rh-In2O3 | DFT-PBE | formation energy from the elements -1.53 eV atom⁻¹ [expt.: formation enthalpy -925.92 kJ/mol (α, 298 K)]
Na2Mn2OSe2 (I4/mmm), transition: Néel | r2SCAN+rVV10 fit to orders | Curie–Weiss temperature ΘCW from exchange parameters fitted to magnetic orderings -798 K | spin-wave bandwidth from exchange constants fitted to magnetic orderings 43 meV | magnon velocity vm by energy-mapping analysis 11.3 km/s